Calculated properties

Calculations on an O atom (neighbours Zn at 2.05 Å (which has 4 O), Zn at 2.07 Å (3 O), In at 2.11 Å (5 O), In at 2.18 Å (6 O); 2.71 Å from the defect) at an O vacancy holding two H (charge +1; as two H on metals; the missing O was bonded to 2 Ga and 2 Zn; nearest metals Ga at 1.8 Å, Zn at 2.1 Å, Ga at 2.7 Å, Zn at 3.0 Å and Zn at 3.6 Å) in low-density a-InGaZnO₄ (ρ = 5.24 g/cm³) with LAK on r2SCAN geometries (remark: a learned potential made the glass; the structure isn't a minimum in HSE06; this form is never the stable one in HSE06) yield a one-third of the trace of the ¹⁷O hyperfine tensor of -17.8 MHz, a principal ¹⁷O HFCC (smallest in magnitude) of -6.5 MHz, an intermediate-magnitude principal value of the ¹⁷O hyperfine tensor of -6.7 MHz and a principal value of A(¹⁷O) with the largest magnitude of -40.1 MHz.